When cyclo[C(C(CH3)2)CHCHC(CH3)(O)CHCH]* + O* → cyclo[C(C(CH2)(CH3))CHCHC(CH3)(O)CHCH]* + OH* on Ru(10-11) is calculated with r2SCAN+rVV10//rev-vdW-DF2 (remark: the same calculation in rev-vdW-DF2 missed its lab check), the activation barrier from the separately adsorbed reactants is 1.38 eV.
We ran RPBE//rev-vdW-DF2 on the reaction Mo((CH3)3CN)2Cl2* + O* → Mo(CH3C(CH2)(CH3)N)((CH3)3CN)Cl2* + OH* on Mo(110) and found that its activation barrier from the separately adsorbed reactants is 1.94 eV.
When the reaction Ir(MeCp)* + H* → Ir* + MeCpH* on Ir(211) (MeCpH: 1-methylcyclopentadiene) is calculated with rev-vdW-DF2 (remark: this method missed its lab check; the saddle is only one stage's, and another may be higher; the barrier may be too low, as DFT didn't follow the whole path; DFT didn't follow the whole path), the activation barrier from the separately adsorbed reactants is 1.56 eV.
When the O*-assisted conversion of Rh(acac)2* to Rh(CH3C(O)CHC(CH2)O)(acac)* + OH* on Rh(211) (acac: acetylacetonate) is calculated with rev-vdW-DF2 (remark: this method missed its lab check; the barrier may be too low, as DFT didn't follow the whole path), the activation barrier from the separately adsorbed reactants is 1.18 eV.